DFT results

With transition-state theory on rev-vdW-DF2//r²SCAN+rVV10, we obtain for the reaction [C5H7O2]* + Ru(tmm)(CO)3 → [C5H7O2]Ru(tmm)(CO)2* + CO (Ru(tmm)(CO)3 = tricarbonyl(trimethylenemethane)ruthenium) at a full inhibitor layer of acetylacetone (enol) (bound by Hacac + NH2* → C5H7O2* + NH3; 3.4 per nm²) on amorphous Si3N4 with 4.3 NH2 and 4.3 NH per 100 Å² of surface (A = 1.16 nm², P = 10 Pa) (remark: not checked against measurements; its edge-sharing tetrahedra may be unusually reactive; one patch of a glass that a learned potential made; the slab has a lower form; with estimated vibrations) a Arrhenius activation energy of desorption of the gaseous product (250 °C) of 0.09 eV and a log10 of the rate constant of desorption of the gaseous product in s⁻¹ (250 °C) of 12.7.
With r²SCAN-D4//PBE0-D3(BJ), we obtain for the gas-phase reaction Ag(hfac)(C2H4) → Ag(hfac) + C2H4 (hfac: hexafluoroacetylacetonato) (remark: not checked against measurements) a bond dissociation enthalpy at 298 K of 140.1 kJ/mol.
Calculations on one Sb atom on free-standing monolayer h-BN with a six-atom hole (one ring) whose 6 rim atoms each carry one H with r²SCAN+rVV10 (remark: not checked against measurements; assumes that the spin changes freely) yield a barrier to pass through the sheet from where it lands of 1.89 eV.
Calculations on the addition of H⁺ and Cl⁻ to neutral [PtCl3(OH)(H2O)2] in water to form [PtCl4(H2O)2] with elimination of H2O with DLPNO-CCSD(T)/CBS//B3LYP-D4 plus ωB97M-V/SMD solvation with no outer waters and a literature proton hydration energy (remark: not checked against measurements, and ωB97M-V/SMD's mean absolute error on binding constants is 8.1 log units) yield a log10 of the equilibrium constant at 25 °C of 13.2.
Calculations on Sb on Si's site next to interstitial Cl in diamond cubic Si (Fd-3m) (charge 0, atom: Sb with 6 Si at 2.53 to 3.04 Å and 1 Cl at 2.69 Å, part of the defect) with PBEsol ΔSCF on r²SCAN geometries (remark: such values missed their lab check, which had only other elements; one k-point can split like atoms by about 0.3 eV) yield a core-level Sb 3d binding-energy shift (relative to Sb on Si's site at charge +1) of -1.00 eV.
Calculations on the reaction MoCl5 → MoCl4* + Cl* at a full inhibitor layer of acetylacetone (enol) (bound by Hacac + OH* → C5H7O2* + H2O; 2.8 per nm²) on Co native oxide surface model: wurtzite CoO(0001), 5.7 OH/nm², all bridging (A = 1.40 nm², P = 10 Pa) with transition-state theory on HSE06-D3(BJ)//r²SCAN+rVV10 (remark: not checked against measurements; a higher saddle may lie on the way; from a constrained structure, not a true saddle; its electronic state is in doubt; other bonds change too; the product can fall back, so it assumes a further step that takes 1 s; with estimated vibrations) yield a log10 of the net rate per site in s⁻¹, ignoring competing reactions (250 °C) of -11.8, a log10 of the net rate per site in s⁻¹, ignoring competing reactions (400 °C) of -9.1 and a log10 of the net rate per site in s⁻¹, ignoring competing reactions (550 °C) of -7.3.
With scalar-relativistic LDA, we obtain for the Cu–Ta pair (neutral atoms, isolated) (zero of energy at infinitely separated atoms, lowest electronic state obtained) (remark: not checked against measurements; lacks spin-orbit coupling, which matters here) an interaction energy (1 Å apart) of 140.8 eV, an interaction energy (1.1 Å apart) of 84.79 eV, an interaction energy (1.2 Å apart) of 50.99 eV, an interaction energy (1.3 Å apart) of 30.49 eV, an interaction energy (1.4 Å apart) of 18.01 eV and an interaction energy (1.5 Å apart) of 10.34 eV.
Calculations on Cl at the bcc Mo Σ3(110) twist grain boundary (0.84 nm² per solute atom) with RPBE (remark: only its sign in r2SCAN was checked against measurements) yield a Rice-Wang change in the work of separation per solute atom (negative if embrittling) (solute left where the cleavage finds it) of -4.30 eV.
With r²SCAN with semicore states, we obtain for an O atom (bonded to 2 In and 1 Ga at 1.86 to 2.08 Å) in amorphous InGaZnO_x (In/Ga/Zn molar ratio 3/1/1) (pristine, quenched model 1) (remark: such values missed their lab check; a learned potential made the glass) a quadrupole coupling C_Q of ¹⁷O of 5.41 MHz.
Calculations on the reaction Si-C + NH3 → Si-NH2 + H-C of one molecule with one Si-C bond in amorphous SiCN:H dielectric whose H atomic fraction is 39% (represented by Si36N22C28H54) (lowest value found among bonds of this type) with r²SCAN on r²SCAN+rVV10 geometries (remark: the same calculation in r2SCAN+rVV10 missed its lab check on reaction energies; the glass is a bond-switching model) yield a reaction energy (from the free gas and the empty glass, negative if favourable) of -1.38 eV.
With PBEsol, we obtain for polar Pca2₁ Hf0.5Zr0.5O2 containing Ga on 6.25% of cation sites together with compensating O-site vacancies on 1.56% of O sites (fully relaxed at zero stress, one Hf15Zr15Ga2O63 special quasirandom structure, uniform switching path that exchanges the polar and spacer layers) (remark: not checked against measurements) a switching barrier of 42.4 meV per formula unit, an energy of the reversed state relative to the start, with the dopants left in place of 21.1 meV per formula unit and a spontaneous polarization (half the charge switched along c) of 46.0 μC/cm².
Calculations on interstitial F in wurtzite GaN (P63mc) (charge +1, atom: N with 1 F at 1.52 Å and 3 Ga at 1.96 to 2.00 Å, 1.5 Å from the defect) with PBEsol ΔSCF on r²SCAN geometries (remark: such values missed their lab check; less sure, as charge may have moved towards the hole) yield a core-level N 1s binding-energy shift (relative to the perfect crystal) of 2.27 eV.